Computed values

Tl2ZrSe3 in #11 was studied in r2SCAN, where its magnetization M equals 0.00 μB per atom.
Within r2SCAN, Pb4Bi2Te7 in #166 is found to have a magnetization M of 0.00 μB per atom.
RhAsSe in Pbca was studied in r2SCAN, where its magnetization M equals 0.00 μB per atom.
Te in P-3m1 was studied in r2SCAN, where its magnetization M equals 0.00 μB per atom.
BaRhSn in #62 was studied in r2SCAN, where its magnetization M equals 0.00 μB per atom.
MgAlO(PO4) in #14 was studied in r2SCAN+rVV10, where its magnetization M equals 0.00 μB per atom.
Within LDA, MAX-phase Mo2GaC is found to have a magnetization M of 0.00 μB per atom.
TiPt3Cu2 in Cmmm was studied in r2SCAN, where its magnetization M equals 0.00 μB per atom.
CuPS in #60 was studied in r2SCAN, where its magnetization M equals 0.00 μB per atom.
beta-gallium oxyhydroxide in #31 was studied in r2SCAN+rVV10, where its magnetization M equals 0.00 μB per atom.
C15 ZrCo2 in Fd-3m was studied in r2SCAN, where its magnetization M equals 0.68 μB per atom.
Within HSE06, ThP2S6 in #84 is found to have a magnetization M of 0.00 μB per atom.
Within r2SCAN, Mn2FeGe3 in Cmmm is found to have a magnetization M of 1.03 μB per atom.
Within r2SCAN, Sc3Al in #194 is found to have a magnetization M of 0.41 μB per atom.
Within r2SCAN, MgP2 in Pna21 is found to have a magnetization M of 0.00 μB per atom.
Within r2SCAN+rVV10, SiTeS in #14 is found to have a magnetization M of 0.00 μB per atom.